Computed values

formula & system & method & remark & result \\
\hline
gaseous BCl3(SMe2) & name: trichloro(dimethyl sulfide)boron & B2GP-PLYP-D3(BJ)//ωB97X-D3(BJ) & not checked against measurements & vertical ionization energy 10.25 eV; adiabatic ionization energy (the cation is in loosely held pieces) 8.87 eV; adiabatic electron affinity (the anion is in loosely held pieces) 0.84 eV; anion vertical detachment energy (the anion is in loosely held pieces) 4.39 eV \\
gaseous Ni(C2Me2)(CO)3 & name: (2-butyne)tricarbonylnickel & r2SCAN-D4//ωB97X-D3(BJ) & not checked against measurements & adiabatic electron affinity (the anion is in loosely held pieces) 0.83 eV; anion vertical detachment energy (the anion is in loosely held pieces) 1.53 eV \\